Computed values

Crystal & Symmetry & Case & Functional & Remark & Result \\
\hline
Y$_2$ScCu$_3$ & P4/mmm & - & SG4 & doubtful: it includes the strain energy of another functional's geometry & energy of formation -0.21 eV/atom \\
MnFe(10$\bar{1}$0) slab & P$\bar{3}$m1 & 8.5 Å thick & MVS & - & calculated band gap 0.00 eV \\
beta-copper tetraborate & - & - & r2SCAN meta-GGA & - & calculated widest gap near the Fermi level 4.467 eV; calculated gap between filled and empty levels 1.542 eV \\
YFeIrSi$_2$(100) slab & I$\bar{4}$m2 & 8.0 Å thick & N12 & - & net moment 0.16 μB/atom \\
Sr$_3$In$_7$Ga$_4$ & P$\bar{1}$ & neutral Sr-on-In antisite defect (5-fold site), supercell of 28 atoms & DFT (PBEsol) & - & density of states within about 0.4 eV of the Fermi level 0.378 states/eV per atom \\
Na$_3$VBr$_6$(100) slab & C2 & 6.7 Å thick & r²SCAN+D3(BJ) & - & net moment 0.20 μB/atom \\
Mn$_3$Al$_8$CdSi & Cm & intermediate defect pair & HSE06 hybrid DFT & doubtful: it includes the strain energy of another functional's geometry & interaction energy of the pair (negative for attraction) -5.169 eV \\
YRh2Bi2 & Pmmn & neutral Bi interstitial, 30-atom cell & r²SCAN+SOC & - & density of states within about 0.4 eV of the Fermi level 0.520 states/eV per atom \\
Au$_2$Ag$_3$ & R$\bar{3}$m & - & EAM (force field) & without LO-TO splitting & top optical phonon 156 cm-1 \\
SrMgTiPt$_2$ & I$\bar{4}$m2 & - & SevenNet-l3i5 (machine-learned potential) & - & shear modulus (Hill average) 19.37 GPa; Young's modulus (Hill average) 53.72 GPa; elastic constant C11 99.23 GPa; elastic constant C12 63.57 GPa; elastic constant C13 69.75 GPa; elastic constant C33 107.3 GPa \\
V$_2$Ni$_3$ & Cmcm & - & DFT (PBEsol) & - & density of states within about 0.2 eV of the Fermi level 1.097 states/eV per atom; spin polarisation near the Fermi level -5.88 %; largest spin moment on one atom 0.442 μB \\
L21 TiCo$_2$Al & - & Y substituting for Ti, 1 out of 8 & DFT (PBEsol) & - & substitution energy 1.80 eV \\